First-principles data

At the RPBE level, the Si monovacancy on the Si termination of FeB-type TiSi(100) (unreconstructed surface, lowest-energy termination) (remark: the same calculation in r2SCAN missed its lab check on pure metals' adatoms; its lowest form is 2 × Si vacancy plus Si adatom; may not be converged with the cell's size; uses lower magnetic states in which it wasn't relaxed; this ideal face wouldn't be stable in equilibrium) shows a migration energy barrier in the [010] direction of 1.30 eV and a ΔE_mig (∥ [010], relative to lowest metastable state on path) of 1.23 eV.

According to r2SCAN, a-In-Ga-Zn-O (In:Ga:Zn = 2:1:1) containing an Cl_i defect (at a site where it rests at charge -1 as a chloride ion, with Cl bonded to In at 2.62 Å, In at 2.65 Å, In at 2.77 Å, In at 2.96 Å, In at 2.97 Å, Fermi level at the conduction band minimum, against ½Cl2) (remark: a learned potential made the glass; not checked against measurements; one site in one model) has a ΔE_f (charge -1) of -0.27 eV.

At the r2SCAN+rVV10 level, an O atom (bonded to H and C, and to 2 Mo of the surface) of intact adsorbed hexafluoroacetylacetone (enol) on Mo(110)-(2×1) with 0.5 ML of O in threefold hollow sites (coverage 0.89 × 10¹⁴ cm⁻²) (remark: at best metastable, as a reacted form is lower) shows an O–H bond length of 0.98 Å, an O–C bond length of 1.46 Å, a length of the shortest bond from oxygen to surface molybdenum of 2.21 Å, a max. O-Mo bond length (adsorbate-substrate) of 2.34 Å and a Δz above the uppermost heavy atom of the adsorbate-free surface of 0.7 Å.

At the HSE06-D3//r2SCAN+rVV10 level, adsorbed methanol (MeOH) on the bare (10-10) facet of GaN (not dissociated, surface concentration 1.01E14 cm-2) (remark: not checked against measurements; at best metastable, as a reacted form is lower in r2SCAN+rVV10) shows an adsorption energy, negative when adsorption is favourable of -1.18 eV.

At the optB88-vdW//rev-vdW-DF2 level, CHCC adsorbed on Ir(211) (remark: the same calculation in rev-vdW-DF2 missed its lab check) shows a ΔE_f [CH4(g)/H2(g) reference] of 3.62 eV.

At the ωB97M-V//PBE0-D3(BJ) level, the gas-phase reaction Ge(CF3)Cl3 → GeCl3 + CF3 shows a BDE at 298 K of 284.7 kJ/mol, a Gibbs free energy of reaction at 298 K and 1 bar of 229 kJ/mol, a Gibbs free energy of reaction at 500 K and 1 bar of 189 kJ/mol and a Gibbs free energy of reaction at 700 K and 1 bar of 150 kJ/mol.

At the HSE06 level, molecular N2 at an interstitial site in a-In-Zn-O (In:Zn atomic ratio 2:1) (at a site beside a void where it rests at charge 0 as an N2 molecule, with N bonded to Zn at 2.35 Å, and N bonded to Zn at 2.23 Å, Fermi level at the conduction band minimum, against N2 gas) (remark: a learned potential made the glass; not checked against measurements; without dispersion; one site in one model) shows a ΔE_f (charge 0) of 1.58 eV.

According to r2SCAN + a Boltzmann size-effect model, L21 Ni2ZnGe ((110) single crystal, in-plane transport perpendicular to [1-10], fully diffuse surface scattering (p = 0)) (remark: not checked against measurements; its bulk resistivity comes from a calculation that missed its lab check) has an electrical resistivity as a 5 nm thin film at 295 K of 22.3 uOhm cm, an electrical resistivity as a 10 nm thin film at 295 K of 18.6 uOhm cm and an electrical resistivity as a 20 nm thin film at 295 K of 16.4 uOhm cm.

According to HSE06, Au on Si's site next to interstitial H in diamond cubic Si (space group Fd-3m) (charge -1, spin 1/2, about C1 symmetry, nucleus: Si with 4 Si at 2.36 to 2.37 Å, 7.72 Å from the atom with the most spin) (remark: the isotropic part lacks core polarization) has a ²⁹Si A-tensor principal component of least magnitude of -20.9 MHz, a ²⁹Si principal hyperfine coupling constant (intermediate in magnitude) of -21.6 MHz and a silicon-29 hyperfine interaction along the principal axis of strongest coupling of -33.8 MHz.

At the r2SCAN+rVV10 level, h-AlN (layers fixed flat) with 33.3% Sc on the cation sublattice in fully substituted c-axis columns (Al32Sc16N48 supercell, cell shape and volume relaxed to zero stress) shows a cell volume divided by the number of cation sites of 21.86 Å^3 and a c-to-a ratio of 1.263.

According to r2SCAN on r2SCAN+rVV10 geometries, the reaction Si-O + H2 → Si-H + H-O of one molecule with one Si-O bond in borophosphosilicate glass with a 3:2:14 molar ratio of boron to phosphorus to silicon (model composition Si28B6P4O75) (for one representative 1.62 Å Si–O bond, attacked Si coordinated by 4 O, leaving O by 2 Si, Si–O–Si angle 143°) (remark: barely checked against measurements; the glass is a bond-switching model; probably about 0.2 eV too low, to judge by coupled cluster on molecules; a higher saddle may lie on the way) has a transition-state energy relative to the gas-phase molecule and pristine glass of 2.80 eV and an E_TS − E(lowest state of the molecule beside the bond) of 2.70 eV.

At the r2SCAN ΔSCF on r2SCAN+rVV10 geometries level, a Ti atom (bonded to 4 Cl, and to O of the surface) of intact adsorbed TiCl4 on O-terminated TiN(111) (1 ML of O on the sites of the next N layer, with H on one third of the O atoms) (coverage 1.08 × 10¹⁴ cm⁻²) (remark: its lab check passed, but had no case like this; an idealized termination; less sure for a transition metal in a compound) shows a Ti 2p3/2 BE shift from the substrate signal of 1.45 eV, an initial-state contribution to the Ti 2p3/2 core-level shift relative to the substrate peak of 1.58 eV and a final-state relaxation term in BE(Ti 2p3/2) − BE(substrate Ti 2p3/2) of -0.13 eV.

According to RPBE//rev-vdW-DF2, the reaction MoI4(g) + 3/2 Si2H6(g) → MoSi2(s) + SiI4(g) + 9/2 H2(g) (remark: this method missed its lab check, putting depositions too far uphill) has an electronic reaction energy ΔE_r of -2.77 eV, a reaction free energy at 200 °C with each gas at 1 bar of -4.07 eV, a reaction free energy at 300 °C with each gas at 1 bar of -4.31 eV and a reaction free energy at 400 °C with each gas at 1 bar of -4.55 eV.

At the PBE0-D3(BJ)//ωB97X-D3(BJ) level, the gas-phase EI fragmentation IrOBr4 + e⁻ → [IrBr4]⁺ + O + 2e⁻ (remark: not checked against measurements) shows a thermochemical threshold at 0 K of 11.67 eV.

According to optB88-vdW on rev-vdW-DF2 geometries, an ordered monolayer of the phosphonic acid C11H23O3P (R-PO(OH)2 → RPO3H* + H*, R = undec-10-enyl, H* on a surface anion) on bare (111)-oriented Cu2O surface (grafting density 3.23 molecules/nm², 1 per simulation cell) (remark: not checked against measurements; a non-stoichiometric surface may be more stable; includes a rearrangement of the surface) has a SAM formation energy per molecule vs the unfunctionalized surface and gas-phase precursor (negative if exothermic) of -3.43 eV.

At the LAK on r2SCAN geometries level, an O atom (bonded to 3 In and 1 Zn at 1.97 to 2.50 Å) in amorphous In-Zn oxide (In:Zn = 1:1) (defect-free, quenched sample 1) (remark: such values missed their lab check; a learned potential made the glass) shows a ¹⁷O QCC (C_Q) of -2.24 MHz.